{"compound": "NbCo3Li2O8", "space_group": "P6_3mc, hexagonal", "system": "(10-10) facet, no spin", "method": "r2SCAN+U", "remark": "may be polar", "surface formation energy [J m-2]": 1.85}